DFT results

Formula; Space group; Case; Theory; Result
Al2Pd2MgSc; P-3m1, #164; -; r2SCAN; volume 16.8 Å³/atom
Ga5WTi6; C2/m, #12; -; r2SCAN; resistivity times mean free path along worst axis 22.9 ×10⁻¹⁶ Ω m²
Sn3AlMg4Sr2; P-4m2, #115; tin-119 Mössbauer spectra; r2SCAN; mean isomer shift against CaSnO3 or SnO2 1.88 mm/s
C13H12Cl2O5; P21, #4; -; r²SCAN+rVV10; "electron mass (at 5° from c) 2.8 m_e; electron mass (along b) 4.6 m_e; electron mass (at 5° from the normal to the bc plane) 24 m_e"
Li4Am(BO3)2; P42/mnm; -; r2SCAN; hole mass (along c) 30 m_e
Bi4Pd15Sb; P4/mmm, #123; -; r2SCAN; "electrons per atom (filled shells, Pd 4d) 9.3; band centre from the Fermi level (filled shells, Pd 4d) -2.96 eV; electrons per atom (filled shells, Bi 6s) 1.7; band centre from the Fermi level (filled shells, Bi 6s) -11.53 eV; electrons per atom (filled shells, Bi 6p) 3.0; band centre from the Fermi level (filled shells, Bi 6p) -4.67 eV"
TaLa2S6; P21/c, #14; -; r2SCAN; "states at Fermi level with spin-orbit coupling 0.47 per eV per atom; cohesive energy with spin-orbit coupling 5.40 eV/atom"
C22H36N4O12; P-1, #2; -; r²SCAN+rVV10 shifted to the HSE06 gap; "onset of direct absorption at 1 per μm 4.60 eV; calculated onset above band gap 0.36 eV; onset of direct absorption at 10 per μm 5.23 eV; direct absorption at 589 nm 0.00 per μm; efficiency of an ideal solar cell 0.5 μm thick by direct absorption 0.0 %"
Ni2SrGe2; P4/nmm, #129; -; r2SCAN; "interband ε2 (3 eV) 6.9; interband ε2 (5 eV) 7.1"
ZnTl2Cl4; P21/m, #11; -; r²SCAN+rVV10; "mean Bader basin volume (Tl) 30.6 Å³; mean Bader basin volume (Zn) 11.9 Å³; mean Bader basin volume (Cl) 30.2 Å³"
ZrScCuS4; Imma, #74; -; HSE06; "calculated least direct gap 0.75 eV; calculated band gap with spin-orbit coupling 0.75 eV; calculated least direct gap with spin-orbit coupling 0.75 eV"
PuU2K2Se6; C2/m, #12; -; r²SCAN+rVV10; calculated band gap 0.10 eV
Cu2Nd4O7; C2/m, #12; -; r²SCAN shifted to the HSE06 gap; "refractive index at long wavelengths 2.13; electronic permittivity 4.56; refractive index at 589 nm 2.20; birefringence at long wavelengths 0.078; birefringence at 589 nm 0.098; Abbe number 21"
In2TbTlCl6; R3, #146; -; r²SCAN+rVV10; "electron density of states mass 3.8 m_e; effective density of conduction states at 300 K 1.8e+20 per cm³; distance to the next conduction band 0.44 eV; hole mass 2.9 m_e; hole density of states mass 2.7 m_e; effective density of valence states at 300 K 1.1e+20 per cm³"
Y2Pt2O7; Fd-3m; -; r2SCAN; "electron density of states mass 2.0 m_e; effective density of conduction states at 300 K 7e+19 per cm³; distance to the next conduction band 0.00 eV; hole mass 1.8 m_e; hole density of states mass 5.9 m_e; effective density of valence states at 300 K 3.6e+20 per cm³"
Mo4V3Ta2; C2/m, #12; -; r2SCAN; "states at the Fermi level per eV per atom of its element (Ta 5d) 0.66; states at the Fermi level per eV per atom of its element (V 3d) 1.15; states at the Fermi level per eV per atom of its element (Mo 4d) 0.48"